1. LiCo3O5 (Cmcm): r2SCAN+U computed energy gap 1.3 eV
2. MoO₄Ta (I4₁md, #109): HSE06 computed energy gap 1.8 eV
3. As₃Cl₂KO₄ (P1, #1): r2SCANh computed energy gap 5.0 eV
4. AuLiNa₂S₂ (Ibam, #72): an optimally tuned hybrid with spin-orbit coupling computed energy gap 4.2 eV
5. silver hexacyanocobaltate(III) (P-31m, #162): HSE06 computed energy gap 4.9 eV
6. magnesium fluorosilicate (I4/m, #87): HSE06 computed energy gap 10.0 eV
7. BeCO3 (P3121): DD-r2SCANH computed energy gap 10.7 eV
8. AgSnTm (P-62m, #189): r2SCAN (remark: 4f levels left out) computed energy gap 0.0 eV